Calculated properties

[PBEsol at r2SCAN's lattice] wurtzite gallium mononitride (space group P63mc), P_N-S_N associate, charge +1, C1 symmetry, local vibrational mode: the highest of 3, in a phonon gap (remark: its lab check passed, but had no case like this): harmonic wavenumber = 484 cm-1
[HSE06+D3(BJ)//r2SCAN+rVV10] 4-atom Co nanocluster on the CH3-capped Si(111) surface, one CH3 per top Si atom, most stable cluster geometry obtained, surface reaction not included (remark: the same calculation in r2SCAN+rVV10 missed its lab check; may include a change of the surface itself; an atom lies within the surface; the lowest form lies wholly beneath the top layer; its magnetic state differs between methods; the flat form isn't level): binding energy per atom against isolated adatoms (positive if bound) = 0.27 eV, binding energy per atom against free atoms (positive if bound) = 2.55 eV, energy to split into adsorbed clusters of 2 and 2 atoms = 0.96 eV
[harmonic transition-state theory on rev-vdW-DF2] the reaction Ni(iPr-amd)2* → Ni(CH3CH(CH3)NC(CH3)NC(CH3)CH3)(iPr-amd)* + H* on Al/Ni-terminated NiAl(110) precovered with 3.0 C2H5 per nm², 1.64 nm² cell, iPr-amd: N,N'-diisopropylacetamidinate (remark: this method missed its lab check on clean surfaces' barriers; may be too fast, as any rise to the separated fragments isn't counted): log10 of the forward rate constant in s⁻¹ (200 °C) = 4.1, log10 of the forward rate constant in s⁻¹ (300 °C) = 6.0, log10 of the forward rate constant in s⁻¹ (400 °C) = 7.4, log10 of the reaction probability per collision from the gas (300 °C, if the layer doesn't block it) = -5.4
[DFT-r2SCAN] amorphous In-Ga oxide (In:Ga = 1:1), O atom (bonded to 5 In at 2.21 to 2.55 Å), defect-free, quenched sample 5 (remark: such values missed their lab check; a learned potential made the glass): quadrupole coupling C_Q of ¹⁷O = 1.75 MHz, field-gradient asymmetry η = 0.67
[harmonic transition-state theory on optB88-vdW//rev-vdW-DF2] bond cleavage in W(CH3)6* forming W(CH2)(CH3)5* + H* on Si-terminated tetragonal WSi2(112) after preadsorption of 7.2 H atoms nm⁻², supercell area of 1.24 nm² (remark: the same calculation in rev-vdW-DF2 missed its lab check on clean surfaces' barriers; only an estimate, as no saddle converged; may be too fast, as any rise to the separated fragments isn't counted): log10 of the forward rate constant in s⁻¹ (200 °C) = 3.6, log10 of the forward rate constant in s⁻¹ (300 °C) = 5.0, log10 of the forward rate constant in s⁻¹ (400 °C) = 6.0
[rev-vdW-DF2] reaction Al(CH3)2Cl* → Al(CH3)Cl* + CH3* on the Al/Sc termination of Al3Sc(111) precovered by N(CH3)2 at 4.3 per nm², supercell area of 1.16 nm² (remark: this method missed its lab check on clean surfaces' barriers; the surface itself rearranges; the layer rearranges into a higher form than its reference, and a lower one may exist; an adsorbed state may be short-lived; the saddle has no imaginary mode on a rigid slab): activation barrier from the adsorbed reactant = 2.12 eV
[RPBE at r2SCAN's lattice] zinc blende indium monophosphide, O_i, charge 0, C1 but nearly Cs symmetry, local vibrational mode: the 2nd highest of 5 found about its light atoms (remark: the defect has a further local mode, which wasn't calculated): harmonic wavenumber (64-site cell, one k-point) = 395 cm-1
[DFT-PBEsol] β-Si3N4(0001) with 6.0 NH2/nm² and 6.0 NH/nm², band of the symmetric N-H stretch of weakly hydrogen-bonded NH2 bonded to Hf and Si (the higher in wavenumber of 2 such; one mode per cell) at the reacting site after the step N-HfCl2(NH2)* + NH3 → N-HfCl(NH2)2* + HCl (earlier: HfCl4 binds at N-H and loses Cl as HCl, then NH3 replaces the grafted group's Cl with NH2, releasing HCl), 1.5 nm² surface cell (remark: not checked against measurements; the product may have lower forms): infrared intensity (per cell, field normal to the surface) = 0.7 km/mol
[r2SCAN ΔSCF on r2SCAN+rVV10 geometries] bare GaAs(110), F atom (bonded to 2 Ga of the surface) of reacted SF6 (split into F3S (with no bond to the surface) and 3 × F (on Ga)), coverage 0.74 per nm² (remark: its lab check passed, but had no case like this; other products may be lower): core-level F 1s binding energy (from the vacuum level of the adsorbate-free surface, calibrated to one measured line) = 689.62 eV
[DFT-r2SCAN] indium gallium zinc oxide (InGaZnO4) (space group P2/m), Mg_Zn-N_O associate, ordered cation arrangement, at the O site with 2 Ga and 2 Zn nearest neighbours, mean distance 1.99 Å, net magnetization 2 μB in charge state +3 and 1 μB in charge state +2, metastable structure in charge state +3 (remark: one charge is never the lowest (negative U); the pair isn't bound at some charges; one charge would lose its carrier to a band; such barriers missed their lab check, and real ones can be far lower): classical capture barrier from the configuration-coordinate curves (hole capture at charge +2) = 0.38 eV
[DFT-PBEsol] 4H-SiC(0001), with one OH on each top Si atom, band of the O-H stretch of hydrogen-bonded OH bonded to Si (7 modes per cell) at the reacting site before the step O-H* + Hf(NMe2)4 → O-Hf(NMe2)3* + HNMe2, 1.0 nm² cell (remark: not checked against measurements; an idealized termination): infrared intensity (per cell, field normal to the surface) = 63 km/mol
[r2SCAN+rVV10 on rev-vdW-DF2 geometries] bare Al(111), ordered monolayer of the thiol C11H24OS (R-SH → RS* + ½ H2, R = 11-hydroxyundecyl) (remark: not checked against measurements; a thicker slab binds a little more weakly; a small difference, which magnifies errors): reaction energy per added molecule (on going from 3.63 to 4.15 per nm², negative if favourable) = -1.7 eV, reaction energy per added molecule (on going from 4.15 to 4.84 per nm², negative if favourable) = -1.6 eV
[r2SCAN on HSE06 geometries] alpha-aluminum(III) oxide, Si_Al-Zn_Al associate, charge -1, spin 1/2, about C1 symmetry, nucleus: Al with 6 O at 1.84 to 1.97 Å, 3.37 Å from the atom with the most spin (remark: this charge is never the stable one; the isotropic part lacks core polarization): isotropic ²⁷Al hyperfine coupling a = 19.7 MHz, axial ²⁷Al hyperfine coupling b (A∥ = a + 2b) = 1.07 MHz
[HSE06-D3(BJ)//r2SCAN+rVV10] clean InN(0001)-2×2 with In adatoms, neutral Sc atom on In's site, 1.30 nm² cell (remark: r2SCAN+rVV10 missed its lab check): segregation energy from the fifth atomic layer to an adatom's place (negative if favourable) = 3.58 eV, segregation energy from the fifth atomic layer to the top atomic layer (a site that bears an adatom) (negative if favourable) = 0.40 eV, segregation energy from the fifth atomic layer to the top atomic layer (a threefold site) (negative if favourable) = 0.29 eV, segregation energy from the fifth atomic layer to the third atomic layer (negative if favourable) = -0.16 eV
[HSE06-D3(BJ)//r2SCAN+rVV10] bare monoclinic WO3(001), etch step NF3(g) → F (on 1 W) + NF2 (on 1 O) (NF3 breaking its N-F bond), 1.08 nm² cell (remark: not checked against measurements): activation barrier (from the adsorbed state) = 1.45 eV, transition-state energy (relative to the separated reactants) = 1.10 eV, reverse barrier = 1.35 eV, overall barrier (largest rise from any state to a later one) = 1.45 eV
[DFT-HSE06] Zn4SeS3 (space group P-43m), Sn_Se, ordered phase of the alloy (remark: the host's gap may be too narrow): transition level above valence band (+4/+1) = 0.78 eV, transition level below conduction band (+4/+1) = 2.25 eV, transition level above valence band (+1/0) = 1.47 eV, transition level below conduction band (+1/0) = 1.56 eV, transition level above valence band (0/-1) = 2.09 eV, transition level below conduction band (0/-1) = 0.94 eV
[rev-vdW-DF2] Ta(CH3O)4(NH)* + H* → Ta(CH3O)3(NH)* + CH3OH* on the N-terminated ε-TaN(10-11) surface (remark: this method puts whole depositions too far uphill): reaction energy (each species adsorbed separately) = 0.65 eV
[DFT-r2SCAN] amorphous In-Ga oxide (In:Ga = 2:1), O atom (bonded to 2 In and 1 Ga; 2.94 Å from the defect) at an O vacancy (charge +2; the missing O was bonded to 2 In and 1 Ga; nearest metals Ga at 2.0 Å, In at 2.0 Å, In at 2.5 Å, In at 3.4 Å and In at 3.4 Å) (remark: not checked against measurements; a learned potential made the glass; without the cell's charged background, about 0.2 eV higher per unit of positive charge; with the core hole its sign may differ): initial-state O 1s binding-energy shift (relative to its element's mean in the defect-free film) = 0.60 eV, initial-state O 1s binding-energy shift (relative to the same atom without the defect) = 0.16 eV
[r2SCAN+rVV10] substrate-free Hf0.5Zr0.5O2 film 6 cation layers thick, cut parallel to the (001) plane of the monoclinic P21/c crystal, alternate Hf and Zr planes, 2×1 cell, no passivation, 2 Sm for Hf and 1 V_O per 53 Å² of cell area, dopants in the innermost layers (remark: not checked against measurements; the k-mesh can miss a band edge; 4f levels left out): ionisation energy (face with the higher vacuum level before doping) = 7.25 eV, ionisation energy (face with the lower vacuum level before doping) = 7.36 eV, electron affinity (face with the higher vacuum level before doping) = 3.96 eV, electron affinity (face with the lower vacuum level before doping) = 4.07 eV, calculated band gap (counting any surface states) = 3.29 eV
[DFT-r2SCAN] lithium metatantalate (LiTaO3) (space group R3c), LiNbO3-type, equibiaxial tensile strain in the (0001) plane, relaxed along the plane normal: strain normal to the plane (at 0.8% biaxial strain) = -0.5 %, strain normal to the plane (at 2% biaxial strain) = -1.1 %, strain normal to the plane (at 4% biaxial strain) = -2.1 %, strain normal to the plane (at 6% biaxial strain) = -2.8 %
[r2SCAN+rVV10 on rescaled r2SCAN geometries] vanadium disilicide (VSi2) (space group P6222), P_i, most favorable position, P surrounded by 4 Si and 4 V atoms, supplied by PH3 decomposition with H2 evolution (remark: not checked against measurements): solution energy (without zero-point energy) = 3.90 eV, solution energy (with zero-point energy from r2SCAN) = 3.74 eV
[r2SCAN+rVV10] ferroelectric Pca2_1 Hf0.5Zr0.5O2(001) film sandwiched between Mo(110) electrodes under short-circuit conditions, 8 cation planes thick, ordered alloy, bcc Mo strained to fit the film, abrupt single-domain model, polarization counted from cubic fluorite, with 1/2 O removed and 1/2 N added for each outermost cation at its top interface, at the top electrode (remark: this method missed its lab check; includes any change in the interface's bonding): change in the electron barrier on polarization switching (pointing away from the electrode minus toward it) = 0.04 eV, effective screening length = 0.003 Å
[PBEsol on r2SCAN geometries] zirconium(IV) carbide (ZrC) (space group Fm-3m), vacancy-assisted Au migration, substituting for Zr, as a complex with a vacant Zr site (remark: the same calculation in r2SCAN missed its lab check; an upper bound; a lower path may be missing): activation energy of diffusion at a fixed vacancy concentration = 1.81 eV
[RPBE//rev-vdW-DF2] HCO adsorbed on the (10-15) face of ruthenium with an existing adlayer of 1.8 acac/nm², 1.69 nm² cell, acac: acetylacetonate (remark: the same calculation in rev-vdW-DF2 missed its lab check on clean surfaces): formation energy (against CH4(g), H2O(g) and H2(g)) = 1.49 eV